First-principles data

## third transition state in the aqueous cleavage of the Si-As bond of SiF3-AsH2 (a cluster model of arsenic-doped silicon) by HF, 3 further explicit waters, etchant at 1 mol/L, associative path; at this point: Si-As breaks and H transfer
ωB97M-V/SMD//B3LYP-D4 results
Wiberg bond index of the Si–As bond to the leaving group: 0.66
partial charge on the central Si from IAO population analysis: 1.82 e
IAO charge on the leaving As: -0.08 e